Within r2SCAN+rVV10, the short-circuited IrAl(001)/wz-Zn₀.₆₇Mg₀.₃₃O(0001)/IrAl(001) heterostructure with each electrode terminated by its Ir plane (t = 8 cation layers, ordered zigzag chains of minority cations, IrAl (CsCl type) strained to film, monodomain, abrupt interfaces) (remark: not checked against measurements; the electrode is strained by up to 6.2%) is found to have an out-of-plane strain in the film's middle (relative to the bulk at the same in-plane lattice) of 0.3 %.